When HfZr2BC (#15) is calculated with DFT (r2SCAN), the mean distance from C to its 6 nearest neighbours is 2.337 Å and the mean distance from B to its 6 nearest neighbours is 2.386 Å.